Simulation summary

crystal	space group	system	functional	remark	result
indium(III) phosphide	-	sulfur-hydrogen pair (S_P–H_i), charge 0, atom: S with 4 In at 2.58 to 3.20 Å, part of the defect	HSE06 ΔSCF on r²SCAN geometries	such values missed their lab check, which had only other elements; one k-point can split like atoms by about 0.3 eV	S 2p BE shift referenced to the sulfur-on-phosphorus defect with charge +1 -0.60 eV
cubic yttrium(III) oxide	Ia-3, No. 206	hafnium-vacancy pair (HfY–VY), charge -1, spin 1/2, on the Y site with 6 O at a mean 2.28 Å and the Y site with 6 O at a mean 2.28 Å, about C1 symmetry, nucleus: O with 4 Y at 2.27 to 2.37 Å, 2.76 Å from the atom with the most spin	HSE06	this charge is never the stable one	¹⁷O A-tensor eigenvalue of smallest magnitude 1.31 MHz; principal component of A(¹⁷O) with the second-largest magnitude 1.36 MHz; principal component of A(¹⁷O) with the largest absolute value -21.2 MHz; A_iso^core(¹⁷O) 6.25 MHz
tantalum mononitride	P-6m2, No. 187	free-standing 1.3 nm thick (0001) film, 9 atomic layers, Ta-terminated on both sides, ordered N adlayer of 6.7 atoms/nm² on the top surface, T = 300 K, transport along [1-100]	PBEsol on rescaled r²SCAN geometries	not checked against measurements; a slightly lower magnetic state may exist; for the clean film: functionals differ widely on its moments	G_bal/G_bal,clean along the same crystal direction 0.856
wurtzite-phase Al0.67Sc0.33N(0001) layer between two platinum (111) contacts held at the same potential	-	8 cation planes thick, ordered alloy with zigzag chains of the rarer cation, fcc Pt strained to fit the film, single domain, with In in place of all the outermost cations at its top interface, at the bottom electrode	LDA on r²SCAN+rVV10 geometries	the same calculation in r2SCAN+rVV10 missed its lab check; a band edge is near the Fermi level in r2SCAN+rVV10, so carriers may spill into the film; an interface reacted; includes any change in the interface's bonding	electron barrier with polarization pointing away from the electrode minus that with it pointing toward the electrode -0.02 eV
substitutional H at a lattice site 0.8 Å below the stepped Ru(10-15) surface	-	H off-centre in the vacancy, vacancy formation energy included	rev-vdW-DF2	this method missed its lab check on pure metals; metastable, as the impurity lies lower away from the site	E_sub(H_Ru), references ½ H2 gas and solid Ru 1.07 eV; segregation energy E_seg with respect to the same type of site at a depth of 3.9 Å (negative if this site is favoured) -1.49 eV
bare GaN(10-10)	-	ordered monolayer of the amine C8H19N (R-NH2 → RNH2*, R = octyl), 4.06 molecules per nm², 2 per cell	optB88-vdW on rev-vdW-DF2 geometries	not checked against measurements; protons moved, so the layer isn't quite the equation's product	grafting energy per molecule from the vapour onto the ungrafted surface (favourable when negative) -2.82 eV
Ga7AlAs8	F-43m	O on As's site, an ordered alloy, on the 16e site with 1 Al + 3 Ga neighbours at a mean 2.45 Å	DD-RSH-CAM	a further charge may be stable; this method missed its lab check	highest stable charge state 1 e; lowest stable net charge -1 e
Zn_2 on NH-terminated TiN(111), NH filling every site of the next N layer	-	energetically best arrangement flat on the substrate	r²SCAN+rVV10	an idealized termination	shortest Zn-Zn bond length in the cluster 2.88 angstrom; nearest-neighbor distance to a surface H atom 2.58 angstrom; Bader net charge on the supported cluster (positive = electron-deficient) 0.04 e; Hirshfeld net spin population N↑ − N↓ of the cluster 0.0 μB; cluster–support adhesion energy, E_adh (gas-phase cluster fixed in the adsorbed geometry as reference, positive for binding) 0.46 eV
the reaction Cu(hfac)(cod)* → Cu(cyclo[CCH2CH2CHCHCH2CH2CH])(hfac)* + H* on Al-terminated θ-CuAl2(001) precovered with 1.6 hfac per nm²	-	1.83 nm² cell, cod: 1,5-cyclooctadiene, hfac: hexafluoroacetylacetonate	r²SCAN+rVV10//rev-vdW-DF2	the same calculation in rev-vdW-DF2 missed its lab check on clean surfaces' barriers; the barrier may be far too high, as the path may not begin at the reactant's lowest pose; the surface itself rearranges; the layer rearranges into a higher form than its reference, and a lower one may exist	saddle-point energy with respect to the gaseous reactant -1.32 eV
single Mo impurity atom in densified SiO2 glass	-	ensemble mean over amorphous models, lowest-energy site in each	PBEsol on r²SCAN geometries	not checked against measurements; the glass is a bond-switching model; this method may prefer other sites	trap level Et − Ev (2+/+) 2.42 eV; trap level Et − Ev (+/0) 3.13 eV
amorphous GaZnO_x (Ga/Zn = 5/1)	-	O atom (bonded to 2 Ga and 1 Zn; 1.61 Å from the defect) at an O vacancy (charge +2; the missing O was bonded to 3 Ga; nearest metals Ga at 1.5 Å, Ga at 2.0 Å, Ga at 2.8 Å, Ga at 3.0 Å and Ga at 3.4 Å)	HSE06 on r²SCAN geometries	such values missed their lab check; a learned potential made the glass	C_Q (e²qQ/h) of ¹⁷O 6.33 MHz
monoclinic HfO2	P21/c	Si on Hf's site next to Sn on Hf's site, in its lowest form at each charge	HSE06	not checked against measurements	ΔV_rel (q = +1, EF = EV) 3.8 Å³; relaxation volume in charge state +1 with the Fermi level at the conduction band minimum 3.8 Å³
bare Mo(110)	-	ordered monolayer of the thiol C6HF5S (R-SH → RS* + ½ H2, R = pentafluorophenyl), 2.86 molecules per nm², 1 per cell	r²SCAN+rVV10 on rev-vdW-DF2 geometries	this kind of calculation missed its lab check; such changes were mostly too negative; a packing with broken molecules is lower, so the layer may not last	work function difference (coated minus uncoated) -0.02 eV
amorphous multicomponent oxide with In, Ga and Zn cations in a mole ratio of 2:3:1	-	O atom (neighbours Ga at 1.90 Å (which has 3 O), Zn at 1.94 Å (4 O), In at 2.13 Å (5 O); 1.94 Å from the defect) at an O vacancy (charge 0; the missing O was bonded to 2 In, 1 Ga and 1 Zn; nearest metals Ga at 1.6 Å, In at 1.7 Å, Zn at 2.1 Å, In at 2.5 Å and In at 3.5 Å)	r²SCAN with half a core hole	such values missed their lab check; a learned potential made the glass	O K-edge XAS onset shift vs. the same atom in the defect-free structure -0.45 eV; O K-edge absorption centroid shift relative to the same atom without the defect -0.95 eV
Nb3Al	Pm-3n	free-standing 1.76 nm thick (100) film, 13 atomic layers, both faces Al/Nb-terminated, 300 K, current along the less conductive in-plane <100> axis	r²SCAN	not checked against measurements; magnetic here, unlike the bulk, perhaps spuriously; functionals differ widely on its moments	conductance per unit width in the ballistic limit (Fermi energy shifted by -0.2 eV) 10.1 G₀/nm; conductance per unit width in the ballistic limit (Fermi energy shifted by -0.1 eV) 9.06 G₀/nm; conductance per unit width in the ballistic limit (Fermi energy shifted by +0.1 eV) 8.78 G₀/nm; conductance per unit width in the ballistic limit (Fermi energy shifted by +0.2 eV) 9.07 G₀/nm
Fe1 Ni1	P4/mmm, No. 123	cleavage on the (001) plane, Strukturbericht L1_0, initial layer spacing d = 1.77 Å across the cut, half-crystals ending in Ni and Fe respectively	PBEsol	-	tensile stress across the cleavage plane when rigidly opened by 0.15 Å 19.2 GPa; tensile stress across the cleavage plane when rigidly opened by 0.3 Å 30.6 GPa; tensile stress across the cleavage plane when rigidly opened by 0.45 Å 36.4 GPa; tensile stress across the cleavage plane when rigidly opened by 0.6 Å 38.2 GPa; tensile stress across the cleavage plane when rigidly opened by 0.8 Å 36.3 GPa; tensile stress across the cleavage plane when rigidly opened by 1.05 Å 30.7 GPa